Mn4FeNiB4 (space group C2/m) / WC (remark: doubtful: it includes the strain energy of another functional's geometry) / E_form -0.3 eV/atom
lithium vanadium manganese oxide (LiV3Mn2O8) (space group C2/m) / PBE+U / E_form -2.4 eV/atom
Sb4STe5 (space group Pm) / r2SCAN+D4 (remark: doubtful: it includes the strain energy of another functional's geometry) / E_form -0.1 eV/atom
c-zirconium dioxide / RPBE (remark: doubtful: it includes the strain energy of another functional's geometry) / E_form -3.1 eV/atom; vs experiment: ZrO2 (phase not stated): formation enthalpy -1090 kJ/mol (298 K)
PtCu intermetallic (space group Cmmm) / PW91 / E_form -0.1 eV/atom
B2NSb (space group C2/m) / r2SCAN+rVV10 / E_form 0.1 eV/atom
ordered W0.5Mo0.5Ge0.5Si1.5 (space group Amm2) / DFT (PBE) / E_form -0.3 eV/atom
In4TeSe2S (space group P3m1) / PBE+D3(BJ) / E_form -0.4 eV/atom